DFT results

Task: estimate the DFT (r2SCAN) result for Au-197 Moessbauer spectrometry of Au$_{2}$InBi (R$\bar{3}$m, No. 166).
Answer: electric quadrupole splitting at the gold nucleus 0.23 mm/s, electric field gradient V$_{zz}$ at Au 2.16 ×10²¹ V/m² and (V$_{xx}$ − V$_{yy}$)/V$_{zz}$ at the Au site 0.00

Task: estimate the DFT (r2SCAN) result for Cu$_{2}$HgSiSe$_{2}$S$_{2}$ (C2, No. 5).
Answer: Si a-axis RMS displacement at 298 K 0.088 Å, √⟨u_b²⟩ of Si at 298 K 0.088 Å, rms displacement of Si along c at 298 K 0.088 Å, Se a-axis RMS displacement at 298 K 0.106 Å, √⟨u_b²⟩ of Se at 298 K 0.100 Å and rms displacement of Se along c at 298 K 0.099 Å

Q: What does r²SCAN+rVV10 and r²SCAN give for holmium(III) selenide (Ho$_{2}$Se$_{3}$) (Fddd, No. 70)?
A: The hole polaron effective mass is 1.1 m_e.

Task: estimate the DFT (r2SCAN) result for SrMg3(CO3)4 (R32) (at 300 K).
Answer: κ$_{L}$ ∥ a (within one 100 nm grain) 3.5 W/(m K), grain-interior phonon thermal conductivity parallel to b at 100 nm grain size 3.5 W/(m K) and κ$_{L}$ along c in a single 100 nm grain 3.3 W/(m K)

Q: What does r²SCAN+rVV10 with HSE06 band edges give for β-PbF$_{2}$(111)/hexagonal WSe$_{2}$(0001) (remark: this method missed its lab check)?
A: The conduction band offset of PbF$_{2}$ with respect to WSe$_{2}$ is 1.97 eV.

Q: What does r²SCAN+rVV10 with HSE06 band edges give for cubic PbTe(110)/cubic SrTiO$_{3}$(110) (remark: this method missed its lab check)?
A: The conduction band offset of PbTe with respect to SrTiO$_{3}$ is -0.44 eV.

Q: What does r²SCAN+rVV10 give for RbVP$_{2}$S$_{7}$ (C2, No. 5)?
A: The Rb root mean square displacement (1D RMSD) at 298 K is 0.202 Å, the V root mean square displacement (1D RMSD) at 298 K is 0.116 Å, the P root mean square displacement (1D RMSD) at 298 K is 0.110 Å and the S root mean square displacement (1D RMSD) at 298 K is 0.135 Å.

Task: estimate the r²SCAN + SOC result for valence-band holes in barite-type potassium perchlorate (remark: The holes are so heavy that they may hop rather than move in bands, which the calculation assumes).
Answer: maximum S²σ/τ at room temperature 9.7 ×10¹⁰ W/(m K² s), maximum S²σ/τ at 600 K 9.9 ×10¹⁰ W/(m K² s) and maximum S²σ/τ at 900 K 9.1 ×10¹⁰ W/(m K² s)

Task: estimate the r²SCAN with HSE06 band edges result for substitutional vanadium on the Tc site in scheelite-type potassium pertechnetate (in the growth that favours it most).
Answer: midgap formation energy 2.80 eV

Q: What does DFT (r2SCAN) give for the 197Au Mössbauer spectrum of Pd8AuSi2 (Immm)?
A: The electric quadrupole splitting at the gold nucleus is 0.26 mm/s, the electric field gradient V$_{zz}$ at Au is 2.49 ×10²¹ V/m² and the (V$_{xx}$ − V$_{yy}$)/V$_{zz}$ at the Au site is 0.09.

Task: estimate the r²SCAN with HSE06 band edges result for substitutional Fe on the Y site (Fe$_\text{Y}$) in YAG (YAG) (Ia$\bar{3}$d, No. 230).
Answer: number of singly occupied orbitals in the -2 charge state 3

Task: estimate the HSE06 + SOC result for conduction electrons in lanthanum dititanate (La$_{2}$Ti$_{2}$O$_{7}$) (Cmc2$_{1}$, No. 36).
Answer: 300 K Seebeck coefficient when doped to 1e+19 carriers per cubic centimeter -376 μV K⁻¹

Task: estimate the DFT (r2SCAN) result for Ir-193 Moessbauer spectrometry of Mg$_{2}$IrZn$_{6}$ (P4$_{2}$/mnm, No. 136).
Answer: electric quadrupole splitting at the iridium nucleus -0.56 mm/s, electric field gradient V$_{zz}$ at Ir -3.37 ×10²¹ V/m² and (V$_{xx}$ − V$_{yy}$)/V$_{zz}$ at the Ir site 0.66

Q: What does DFT (r2SCAN) give for Au-197 Moessbauer spectrometry of MgNbAu$_{2}$ (P4/mmm, No. 123)?
A: The electric quadrupole splitting at the gold nucleus is -0.24 mm/s, the electric field gradient V$_{zz}$ at Au is -2.25 ×10²¹ V/m² and the (V$_{xx}$ − V$_{yy}$)/V$_{zz}$ at the Au site is 0.00.

Task: estimate the DFT (r2SCAN) result for TaN on AlGaAs$_{2}$(001).
Answer: interface energy per unit area 0.26 J/m2

Task: estimate the DFT (r2SCAN) result for Ni$_{2}$IrZn (Cmmm, No. 65).
Answer: absolute value of eQV_zz/h at the iridium nucleus 32.2 MHz and highest ν$_{NQR}$(Ir) 17.3 MHz

Q: What does HSE06 + SOC give for valence-band holes in zinc silicate phase II (remark: The holes are so heavy that they may hop rather than move in bands, which the calculation assumes)?
A: The 600 K Seebeck coefficient when doped to 1e+18 carriers per cubic centimeter is 865 μV K⁻¹, the 600 K Seebeck coefficient when doped to 1e+19 carriers per cubic centimeter is 667 μV K⁻¹, the 600 K Seebeck coefficient when doped to 1e+20 carriers per cubic centimeter is 468 μV K⁻¹ and the 600 K Seebeck coefficient when doped to 1e+21 carriers per cubic centimeter is 270 μV K⁻¹.

Task: estimate the r²SCAN with HSE06 band edges result for a Ba interstitial (Ba$_\text{i}$) in Ba$_{2}$Zr$_{7}$O$_{16}$ (R$\bar{3}$, No. 148) (in the growth that favours it most) (remark: further charges may be stable).
Answer: ΔE$_{f}$(q = +2) with the Fermi energy at the VBM -1.77 eV and ΔE$_{f}$(q = +1) with the Fermi energy at the VBM 2.32 eV

Q: What does DFT (r2SCAN) give for Cu$_{2}$AuZn$_{3}$ (Cmmm, No. 65)?
A: The absolute value of eQV_zz/h at the gold nucleus is 121 MHz and the highest ν$_{NQR}$(Au) is 60.5 MHz.

Q: What does r²SCAN+rVV10 give for YNb6Cl18 (R-3)?
A: The shortest Nb–Cl distance is 2.44 Å and the shortest Y–Cl distance is 2.64 Å.

Q: What does DFT (r2SCAN) give for KBe$_{2}$B$_{3}$O$_{7}$ (C2/c, No. 15) (at 600 K)?
A: The percentage share of four-phonon interactions in the scattering of heat-conducting phonons is 21 and the 100 × κ$_{C}$/(κ$_{P}$ + κ$_{C}$) is 29.

Task: estimate the r²SCAN+rVV10 result for the CaF$_{2}$(110) (fluorite structure)/Pb(001) interface.
Answer: separation between the metal and substrate slabs 3.02 Å

Task: estimate the r²SCAN+rVV10 with HSE06 band edges result for rhombohedral GeSb$_{2}$Te$_{4}$(0001)/cubic LaP(100) (remark: this method missed its lab check).
Answer: valence band offset of GeSb$_{2}$Te$_{4}$ with respect to LaP -0.09 eV and conduction band offset of GeSb$_{2}$Te$_{4}$ with respect to LaP -0.04 eV

Task: estimate the r²SCAN + SOC result for NaLaEuF$_{6}$ (P3, No. 143).
Answer: orbital moment μ$_{L}$ of Eu for spins parallel to the c axis -0.027 μB and Eu orbital magnetic moment (spin quantization axis along a) -0.032 μB

Q: What does DFT (r2SCAN) give for Sm$_{2}$Ni$_{2}$In (Cmmm, No. 65)?
A: The formation energy from the elements is -0.5 eV atom⁻¹.

Q: What does r²SCAN+rVV10 give for a hexagonal CdS(11$\bar{2}$0)/trigonal GeO$_{2}$(10$\bar{1}$1) stack?
A: The interface separation energy is 0.38 J/m2 and the dipole potential step across the interface is -0.42 eV.

Task: estimate the DFT (r2SCAN) result for Y$_{6}$Co$_{2}$In (Immm, No. 71).
Answer: Curie–Weiss θ 481 K

Q: What does r²SCAN+rVV10 give for Au-197 Moessbauer spectrometry of CsAuI$_{4}$ (C2/c, No. 15)?
A: The electric quadrupole splitting at the gold nucleus is 1.19 mm/s, the electric field gradient V$_{zz}$ at Au is 11.0 ×10²¹ V/m² and the (V$_{xx}$ − V$_{yy}$)/V$_{zz}$ at the Au site is 0.33.

Task: estimate the DFT (r2SCAN) result for Ti$_{6}$Fe$_{5}$Ir (Immm, No. 71).
Answer: width of the magnon spectrum 476 meV

Task: estimate the r²SCAN+rVV10 result for NH$_{4}$BAsO$_{4}$F (Cc, No. 9).
Answer: N a-axis RMS displacement at 298 K 0.126 Å, √⟨u_b²⟩ of N at 298 K 0.121 Å, rms displacement of N along c at 298 K 0.112 Å, H a-axis RMS displacement at 298 K 0.193 Å, √⟨u_b²⟩ of H at 298 K 0.182 Å and rms displacement of H along c at 298 K 0.182 Å

Q: What does r²SCAN+rVV10 give for K$_{4}$HgBr$_{6}$ (P4/mnc, No. 128)?
A: The electric field gradient V$_{zz}$ at Hg is -36.9 ×10²¹ V/m² and the (V$_{xx}$ − V$_{yy}$)/V$_{zz}$ at the Hg site is 0.00.

Task: estimate the DFT (r2SCAN) result for yttrium orthoaluminate (YAlO$_{3}$) (Pmc2$_{1}$, No. 26) (remark: signs depend on the cell's orientation).
Answer: Pockels tensor component r$_{42}$ 0.32 pm/V